{"formula": "orthorhombic silver copper sulfide (010) deposited on cubic carbon(100)", "xc": "r2SCAN+rVV10 with HSE06 band edges", "valence offset (film less substrate) [eV]": 0.47, "conduction offset (film less substrate) [eV]": -3.71}
{"formula": "trigonal magnesium chloride (0001) deposited on tetragonal tin dioxide (100)", "xc": "r2SCAN+rVV10 with HSE06 band edges", "valence offset (film less substrate) [eV]": 0.03, "conduction offset (film less substrate) [eV]": 4.18}
{"formula": "cubic gallium arsenide (110) deposited on tetragonal InGaAs2(112) [zincblende (110)], lattice match 2", "xc": "DFT-HSE06", "remark": "not checked against measurements", "valence offset (film less substrate) [eV]": -0.13, "conduction offset (film less substrate) [eV]": 0.62}
{"formula": "P21/c HfO2(10-1) on P63mc ZnO(10-10)", "xc": "r2SCAN+rVV10 with HSE06 band edges", "valence offset (film less substrate) [eV]": -0.21, "conduction offset (film less substrate) [eV]": 2.93, "experiment": "the interface of ZnO with HfO2: conduction band offset = 2.29 eV (HfO2's edge is the higher)"}
{"formula": "F-43m AlSb(110) on P-4m2 CdZnTe2(100) [zincblende (110)], fit 3", "xc": "r2SCAN+rVV10 with HSE06 band edges", "remark": "this method missed its lab check", "valence offset (film less substrate) [eV]": 0.26, "conduction offset (film less substrate) [eV]": 0.29}
{"formula": "cubic cadmium sulfide (110) deposited on chalcopyrite copper aluminum ditelluride (110), lattice match 4", "xc": "r2SCAN+rVV10", "remark": "this method missed its lab check", "valence offset (film less substrate) [eV]": -1.42, "conduction offset (film less substrate) [eV]": -1.47}
{"formula": "monoclinic boron carbide (010) deposited on hexagonal BaAgSb(10-12)", "xc": "r2SCAN+rVV10 with HSE06 band edges", "valence offset (film less substrate) [eV]": -1.93, "conduction offset (film less substrate) [eV]": 1.50}
{"formula": "cubic magnesium aluminate (111) deposited on monoclinic tantalum pentoxide (100)", "xc": "r2SCAN+rVV10 with HSE06 band edges", "valence offset (film less substrate) [eV]": 0.04, "conduction offset (film less substrate) [eV]": 2.62}
{"formula": "cubic zinc sulfide (100) deposited on tetragonal zirconia(100)", "xc": "r2SCAN+rVV10 with HSE06 band edges", "valence offset (film less substrate) [eV]": 2.15, "conduction offset (film less substrate) [eV]": -0.14}
{"formula": "tetragonal praseodymium oxyiodide (001) deposited on anti-bixbyite magnesium phosphide (110)", "xc": "r2SCAN+rVV10 with HSE06 band edges", "remark": "4f levels left out", "valence offset (film less substrate) [eV]": -1.59, "conduction offset (film less substrate) [eV]": 0.50}
{"formula": "tetragonal zirconia(100) deposited on cubic cadmium selenide (110)", "xc": "r2SCAN+rVV10 with HSE06 band edges", "valence offset (film less substrate) [eV]": -2.57, "conduction offset (film less substrate) [eV]": 1.73}
{"formula": "cubic silicon(110) deposited on cubic dysprosium oxide (110)", "xc": "r2SCAN+rVV10 with HSE06 band edges", "remark": "4f levels left out", "valence offset (film less substrate) [eV]": 3.28, "conduction offset (film less substrate) [eV]": -1.10}